## titanium dioxide(B) in No. 12
DFT-PBE results
shortest distance from Ti to another atom: 1.774 Å